DFT results

Crystal & Symmetry & Functional & Result & experiment \\
\hline
orthorhombic CsLuCdTe$_3$ & Cmcm, #63 & r2SCAN & energy released on O$_2$ uptake 7.70 eV per molecule; gravimetric O$_2$ uptake in the first step 2.0 % & - \\
triclinic SrPb$_2$(PF$_6$)F$_5$ & P1, #1 & LDA & ρ 5.40 g/cm^3 & - \\
hexagonal InMo$_3$Te$_3$ & P6$_3$/m, #176 & r2SCAN & ΔE$_f$ -0.30 eV atom⁻¹ & - \\
rhombohedral Li$_8$IrO$_6$ & R$\bar{3}$, #148 & r2SCAN & ρ 4.57 g/cm^3; energy above the convex hull of competing phases 13 meV/atom; E$_{coh}$ 4.26 eV atom⁻¹ & - \\
cubic Mn$_2$VSn & Fm$\bar{3}$m, #225 & r2SCAN & ρ 7.25 g/cm^3; energy above the convex hull of competing phases -42 meV/atom; E$_{coh}$ 3.78 eV atom⁻¹; Fermi-level density of states 0.19 per eV per atom & - \\
LaGdAgSbTe2 & Cmcm & r2SCAN & magnetic moment 0.00 μB/atom & - \\
rhombohedral SrCdO₂ & R3̄m & an optimally tuned hybrid (PBE-based) & short-range HFX fraction α$_{SR}$ (tuned) 21.3 %; spread Ω of the Wannier function used in the optimal tuning 1.64 Å² & - \\
orthorhombic Pd$_2$PtCu & Cmmm, #65 & PBEsol & ΔE$_f$ -0.10 eV atom⁻¹ & - \\
orthorhombic LiCrTiO$_4$ & Pmc2$_1$, #26 & r2SCAN+U & ρ 4.06 g/cm^3; energy above the convex hull of competing phases 14 meV/atom & - \\
Sc2TiO2S2 & P63/mmc & r2SCAN & V/N 14.1 Å³ per atom & - \\
Li5CuO4 & C2/m & r2SCANh & magnetic moment 0.00 μB/atom & - \\
NiMnF6 & R-3 & r2SCAN+U & magnetic moment 0.62 μB/atom & saturation moment per atom 0.569 μB (LiSbF6 type, 4.2 K, magnetization vs 1/H) \\